Formula & Symmetry & Theory & Formation energy per atom [eV/atom] \\
\hline
rhombohedral RbLi3TiS4 & R3m & HSEsol & -1.49 \\
trigonal In13P11S3 & P3 & r2SCAN & -0.43 \\